Calculations on Al in Fm-3m (in compression along [110], other stresses relaxed) with DFT (PBEsol) yield a true compressive stress at 0.8% compression of 0.78 GPa, a true compressive stress at 2% compression of 2.10 GPa, a true compressive stress at 4% compression of 4.69 GPa, a true compressive stress at 6% compression of 8.16 GPa, a true compressive stress at 8% compression of 12.6 GPa and a true compressive stress at 10% compression of 18.2 GPa.
With DFT (PBEsol), we obtain for GaAs in F$\bar{4}$3m, #216 (under [111] uniaxial compressive stress) a true compressive stress at 0.8% compression of 1.06 GPa, a true compressive stress at 2% compression of 2.66 GPa, a true compressive stress at 4% compression of 5.33 GPa, a true compressive stress at 6% compression of 8.11 GPa, a true compressive stress at 8% compression of 10.5 GPa and a true compressive stress at 10% compression of 13.1 GPa.
With DFT (PBEsol), we obtain for TiSi2 in Fddd (C54 structure, axes b < a < c, in compression along [010], other stresses relaxed) a true compressive stress at 0.8% compression of 2.60 GPa, a true compressive stress at 2% compression of 6.76 GPa, a true compressive stress at 4% compression of 14.3 GPa, a true compressive stress at 6% compression of 22.6 GPa, a true compressive stress at 8% compression of 31.2 GPa and a true compressive stress at 10% compression of 39.8 GPa.
With DFT (PBEsol), we obtain for C in Fd-3m (in compression along [111], other stresses relaxed) a true compressive stress at 24% compression of 479.4 GPa, a true compressive stress at 26% compression of 519.8 GPa, a true compressive stress at 26.7% compression of 520.4 GPa, a true compressive stress at 27.3% compression of 520.2 GPa, a true compressive stress at 28% compression of 509.1 GPa and a true compressive stress at 28.5% compression of 502.0 GPa.
Calculations on WSi$_{2}$ in I4/mmm, #139 (C11b-type, [001] compression, transverse and shear stresses relaxed) with r2SCAN meta-GGA yield a true compressive stress at 12% compression of 106.0 GPa, a true compressive stress at 14% compression of 128.2 GPa and a true compressive stress at 16% compression of 146.6 GPa.
With RPBE, we obtain for Ta in Im$\bar{3}$m, #229 (under [110] uniaxial compressive stress) a true compressive stress at 0.8% compression of 1.37 GPa, a true compressive stress at 2% compression of 3.48 GPa, a true compressive stress at 4% compression of 6.72 GPa, a true compressive stress at 6% compression of 9.03 GPa, a true compressive stress at 8% compression of 10.7 GPa and a true compressive stress at 10% compression of 12.2 GPa.
Calculations on NiAl in Pm-3m (in compression along [100], other stresses relaxed) with DFT (PBEsol) (remark: past the first instability in r2SCAN) yield a true compressive stress at 24% compression of 128.8 GPa, a true compressive stress at 26% compression of 156.7 GPa, a true compressive stress at 28% compression of 184.8 GPa and a true compressive stress at 30% compression of 214.7 GPa.
With r2SCAN meta-GGA, we obtain for NbLiO$_{3}$ in R3c, #161 (LiNbO$_{3}$ structure, under uniaxial compressive stress along [0001]) a true compressive stress at 0.8% compression of 1.70 GPa, a true compressive stress at 2% compression of 4.18 GPa, a true compressive stress at 4% compression of 8.44 GPa, a true compressive stress at 6% compression of 12.7 GPa, a true compressive stress at 8% compression of 17.0 GPa and a true compressive stress at 10% compression of 21.1 GPa.
Calculations on Si in Fd$\bar{3}$m, #227 (under [111] uniaxial compressive stress) with r2SCAN meta-GGA yield a true compressive stress at 0.8% compression of 1.55 GPa, a true compressive stress at 2% compression of 3.93 GPa, a true compressive stress at 4% compression of 7.97 GPa, a true compressive stress at 6% compression of 12.1 GPa, a true compressive stress at 8% compression of 16.0 GPa and a true compressive stress at 10% compression of 19.6 GPa.
With RPBE, we obtain for TaN in P-6m2 (WC-type structure, in compression along [10-10], other stresses relaxed) a true compressive stress at 0.8% compression of 4.36 GPa, a true compressive stress at 2% compression of 11.3 GPa, a true compressive stress at 4% compression of 24.1 GPa, a true compressive stress at 6% compression of 37.6 GPa, a true compressive stress at 8% compression of 51.8 GPa and a true compressive stress at 10% compression of 65.8 GPa.
Calculations on Cu in Fm-3m (in compression along [111], other stresses relaxed) with RPBE yield a true compressive stress at 0.8% compression of 1.46 GPa, a true compressive stress at 2% compression of 3.70 GPa, a true compressive stress at 4% compression of 7.62 GPa, a true compressive stress at 6% compression of 11.4 GPa, a true compressive stress at 8% compression of 15.1 GPa and a true compressive stress at 10% compression of 18.4 GPa.
With RPBE, we obtain for AlN in P6$_{3}$mc, #186 (hexagonal wurtzite, compressive loading parallel to [10$\bar{1}$0], cell otherwise free to deform) a true compressive stress at 0.8% compression of 2.50 GPa, a true compressive stress at 2% compression of 6.24 GPa, a true compressive stress at 4% compression of 12.4 GPa, a true compressive stress at 6% compression of 18.3 GPa, a true compressive stress at 8% compression of 23.4 GPa and a true compressive stress at 10% compression of 28.1 GPa.
With r2SCAN meta-GGA, we obtain for W in Im-3m (in compression along [110], other stresses relaxed) a true compressive stress at 11.2% compression of 39.5 GPa, a true compressive stress at 12% compression of 39.4 GPa, a true compressive stress at 12.5% compression of 38.6 GPa, a true compressive stress at 13% compression of 36.7 GPa and a true compressive stress at 14% compression of 29.6 GPa.
With r2SCAN meta-GGA, we obtain for CoSi$_{2}$ in Fm$\bar{3}$m, #225 (CaF2-type, [111] compression, all other stresses relaxed to zero) a true compressive stress at 0.8% compression of 2.17 GPa, a true compressive stress at 2% compression of 5.61 GPa, a true compressive stress at 4% compression of 11.9 GPa and a true compressive stress at 6% compression of 18.8 GPa.
Calculations on Mo in Im$\bar{3}$m, #229 (under [111] uniaxial compressive stress) with r2SCAN meta-GGA yield a true compressive stress at 0.8% compression of 2.21 GPa, a true compressive stress at 2% compression of 5.99 GPa, a true compressive stress at 4% compression of 13.4 GPa, a true compressive stress at 6% compression of 22.1 GPa, a true compressive stress at 8% compression of 32.3 GPa and a true compressive stress at 10% compression of 44.5 GPa.
Calculations on RuAl in Pm-3m (in compression along [100], other stresses relaxed) with RPBE (remark: past the first instability in r2SCAN) yield a true compressive stress at 18% compression of 70.8 GPa, a true compressive stress at 19% compression of 71.4 GPa, a true compressive stress at 20% compression of 71.9 GPa, a true compressive stress at 22% compression of 80.3 GPa, a true compressive stress at 24% compression of 92.9 GPa and a true compressive stress at 26% compression of 110.4 GPa.